Simulation summary

Task: estimate the r²SCAN+rVV10 result for a surface Mo atom (bonded to O and 10 Mo, and to Cl of the adsorbate; 1.1 Å below the adsorbate-free surface's top heavy atom) beside intact adsorbed MoOCl4 on Mo(110) surface with a 1/2 ML (2×1) oxygen overlayer in threefold sites (adsorbate coverage of 0.89 per nm²) (remark: partly dissociated, with a bond stretched by over 18%; at best metastable, as a reacted form is lower).
Answer: Mo–O bond length 2.06 Å, smallest bond length d(Mo–Mo) 2.65 Å, maximum Mo–Mo bond length 3.20 Å and Mo–Cl bond length to the adsorbate 2.50 Å